Simulation summary

GGA-PBE run on PbLa4I5 [C2/m] finished: mass density = 5.58 g cm⁻³, energy above the lowest-energy combination of other phases = 13 meV per atom, cohesive energy of the solid = 3.87 eV atom⁻¹, N(EF) = 0.63 per eV per atom
r2SCAN meta-GGA run on Y4IrGe3 [Pmm2, orthorhombic] finished: mass density = 7.04 g cm⁻³, energy above the lowest-energy combination of other phases = 62 meV per atom, cohesive energy of the solid = 5.35 eV atom⁻¹, N(EF) = 0.62 per eV per atom
r²SCAN+U run on CuCoMnF6 [Pc, monoclinic] finished: mass density = 4.49 g cm⁻³
GGA-PBE run on Fe9Rh3Si4 [P-43m, cubic] finished: mass density = 8.09 g cm⁻³, energy above the lowest-energy combination of other phases = 32 meV per atom, cohesive energy of the solid = 5.36 eV atom⁻¹, N(EF) = 0.31 per eV per atom
r2SCAN meta-GGA run on LiCoAlH5 [Imm2, orthorhombic], NM calculation finished: mass density = 3.00 g cm⁻³, cohesive energy of the solid = 2.87 eV atom⁻¹, N(EF) = 0.01 per eV per atom
GGA-PBE run on KMg2NiH8 [P-3m1, trigonal] finished: mass density = 1.89 g cm⁻³, energy above the lowest-energy combination of other phases = 71 meV per atom, cohesive energy of the solid = 2.36 eV atom⁻¹, N(EF) = 0.18 per eV per atom
r²SCAN+U run on MnAuF6 [P-1, triclinic] finished: mass density = 5.53 g cm⁻³, energy above the lowest-energy combination of other phases = 22 meV per atom
r2SCAN meta-GGA run on Sr2CoInO5 [Ima2, orthorhombic] finished: mass density = 5.84 g cm⁻³, energy above the lowest-energy combination of other phases = 88 meV per atom, cohesive energy of the solid = 4.98 eV atom⁻¹, N(EF) = 0.20 per eV per atom